First-principles data

* ScBr₂Cl in C2/m: r²SCAN+rVV10 electron mass (along b) 2.0 m_e, electron mass (at 3° from a) 2.6 m_e, electron mass (at 3° from the normal to the ab plane) 4.1 m_e
* Li₄AlCr₃O₈ in P2/m: r²SCAN+U electron mass (along b) 4.2 m_e, electron mass (at 4° from a) 5.4 m_e, electron mass (at 4° from the normal to the ab plane) 22 m_e
* CsCeTe₂ in P6₃/mmc: r²SCAN+rVV10 electron mass (in the ab plane) 13 m_e
* CaAgZnCl₅ in C2/c: r²SCAN+rVV10 electron mass (along b) 0.43 m_e, electron mass (at 5° from the normal to the bc plane) 0.44 m_e, electron mass (at 5° from c) 0.54 m_e
* YAgBr₄ in C2/m: r²SCAN+rVV10 electron mass (along b) 0.41 m_e, electron mass (along a) 3.6 m_e
* KMnBr₄ in P1̄: r²SCAN+U+rVV10 electron mass (along c) 0.47 m_e, electron mass (normal to the ac plane) 9.7 m_e, electron mass (at 13° from a) 31 m_e
* LiSrBiS₃ in P2₁/m: DFT-r2SCAN electron mass (along b) 0.20 m_e, electron mass (at 2° from a) 0.66 m_e, electron mass (at 2° from the normal to the ab plane) 7.1 m_e
* CsKBiF₆ in P3̄1c: DFT-r2SCAN electron mass (in the ab plane) 3.1 m_e, electron mass (along c) 3.4 m_e
* RuTa₂(P₂O₇)₃ in P2₁/c: DFT-r2SCAN electron mass (along b) 2.6 m_e, electron mass (at 18° from the normal to the bc plane) 6.6 m_e, electron mass (at 18° from c) 8.4 m_e
* V₅Se₂S₆ in C2/m: DFT-r2SCAN electron mass (at 11° from the normal to the ab plane) 1.8 m_e, electron mass (along b) 2.7 m_e, electron mass (at 11° from a) 4.3 m_e
* Ag₂CdTiS₄ in I4̄2m: DFT-r2SCAN electron mass (in the ab plane) 0.73 m_e, electron mass (along c) 4.3 m_e
* Cs₃B₃Se₁₀ in P1̄: r²SCAN+rVV10 electron mass (at 15° from b) 1.4 m_e, electron mass (at 22° from [10−1]) 4.2 m_e, electron mass (at 12° from [1−11]) 9.1 m_e
* Ba4YU3O12 in C2/m: r²SCAN+U electron mass (at 12° from the normal to the ab plane) 3.4 m_e, electron mass (along b) 4.0 m_e, electron mass (at 12° from a) 19 m_e
* NbVCo₂Si₂ in Pm: DFT-r2SCAN electron mass (normal to the ab plane) 0.32 m_e, electron mass (along b) 0.49 m_e, electron mass (along a) 0.50 m_e
* TeSe₃O in P1: r²SCAN+rVV10 electron mass (at 11° from the normal to the ac plane) 0.88 m_e, electron mass (at 8° from a) 3.0 m_e, electron mass (at 3° from the normal to the ab plane) 6.5 m_e
* Y3BiS6 in R-3: r²SCAN+rVV10 electron mass (in the ab plane) 1.6 m_e, electron mass (along c) 0.54 m_e
* Cs₃RbNp₂Te₆ in C2/m: r²SCAN+rVV10 electron mass (at 2° from a) 23 m_e, electron mass (along b) 50 m_e
* AgAl₂Te₃Br in Cm: r²SCAN+rVV10 electron mass (along b) 0.16 m_e, electron mass (at 7° from c) 0.91 m_e, electron mass (at 7° from the normal to the bc plane) 2.7 m_e
* Li₃Fe₂(AsO₄)₃ in P2₁/c: r²SCAN+U electron mass (along a) 23 m_e
* Cs₂LiIrCl₆ in P3̄m1: r²SCAN+rVV10 electron mass (in the ab plane) 1.4 m_e, electron mass (along c) 24 m_e
* NiSbBO₅ in C2/c: r²SCAN+U electron mass (at 3° from a) 7.6 m_e
* MgZnW2N4 in P-3m1: DFT-r2SCAN electron mass (in the ab plane) 0.63 m_e, electron mass (along c) 0.52 m_e
* Sr6N3I2Cl in P-3m1: r²SCAN+rVV10 electron mass (in the ab plane) 0.51 m_e, electron mass (along c) 0.66 m_e
* Ca₂NbN₃ in C2/c: DFT-r2SCAN electron mass (at 10° from [10−1]) 0.34 m_e, electron mass (along b) 0.86 m_e, electron mass (at 23° from [101]) 0.87 m_e
* AlTaO₄ in Cmmm: DFT-r2SCAN electron mass (along c) 0.44 m_e, electron mass (along b) 1.8 m_e, electron mass (along a) 3.4 m_e
* Rb₃YSb₂O₆ in P3̄m1: DFT-r2SCAN electron mass (in the ab plane) 0.81 m_e, electron mass (along c) 1.5 m_e
* LiTlZnBr₄ in P2₁/m: r²SCAN+rVV10 electron mass (at 7° from the normal to the ab plane) 0.63 m_e, electron mass (along b) 1.2 m_e, electron mass (at 7° from a) 1.2 m_e
* RbAgZrBr₆ in P3̄1c: r²SCAN+rVV10 electron mass (in the ab plane) 2.4 m_e, electron mass (along c) 9.4 m_e
* C8H11Cl2CuN2 in P-1: r²SCAN+rVV10 electron mass (at 5° from c) 3.9 m_e, electron mass (at 10° from a) 11 m_e, electron mass (normal to the ac plane) 41 m_e
* IrBrCl2 in C2/m: r²SCAN+rVV10 electron mass (at 10° from [101]) 1.1 m_e, electron mass (at 9° from [10−1]) 2.6 m_e, electron mass (along b) 2.9 m_e
* InAl₂As₃ in Cc: r²SCAN+rVV10 electron mass (along b) 0.21 m_e, electron mass (at 31° from the normal to the bc plane) 0.23 m_e, electron mass (at 31° from c) 0.36 m_e
* SrAl4Te7 in Pmn21: r²SCAN+rVV10 electron mass (along a) 0.20 m_e, electron mass (along c) 1.0 m_e, electron mass (along b) 2.2 m_e